Computed values

compound & symmetry & case & theory & remark & work function [eV] & experiment \\
\hline
VZrC2(110) & P4/mmm & d_slab = 8.9 Å & PBEsol & - & 3.6 & - \\
FeSb2 (iron diantimonide) & - & (010)-oriented film, with a thickness of about 10 Å & PBE & - & 4.7 & - \\
TaNbAsP & Imm2 & (010) surface, 6.8 Å film & PBEsol & - & 4.7 & - \\
MnP-type platinum monogermanide(100) & Pnma & d_slab = 8.7 Å & PBE & - & 4.8 & - \\
AuZn & P63/mmc & (10-10) surface, 10.2 Å film & RPBE & - & 4.0 & - \\
TiSi (titanium monosilicide) & - & (010)-oriented film, ca. 10 Å thick, outermost titanium exchanged for zirconium & SCAN & - & 3.2 & - \\
beta-elemental tin(100) & - & d_slab = 11.7 Å & LDA & - & 4.4 & work function 4.4 eV ((100) face) \\
Ni2GeSi(010) & P21/m & d_slab = 6.8 Å & PBEsol & - & 4.7 & - \\
TiZr2Se6 & - & neutral Vac_Zr defect in a sheet, 36-atom simulation cell & LDA & - & 6.2 & - \\
Al4RuOs(100) & C2/m & d_slab = 16.7 Å & PBEsol & - & 3.1 & - \\
B1 indium(III) nitride(001) & - & d_slab = 9.3 Å & PBEsol & doubtful & 4.3 & - \\
L10 MnGa & P4/mmm & (110) surface, 7.7 Å film & PBEsol & - & 4.5 & - \\
AgLi2(11-20) & R3m & d_slab = 4.4 Å & PBEsol & - & 2.9 & - \\
NiTiGe(001) & Pnma & d_slab = 7.1 Å & PBEsol & - & 4.0 & - \\
ilmenite-type MnNiO3 & R-3 & (0001) surface, 18.2 Å film & PBEsol & not the ground state & 5.1 & - \\
CuTe (copper(II) telluride) & Fm-3m & (110) facet, d_slab = 9.5 Å & PBEsol & - & 4.7 & - \\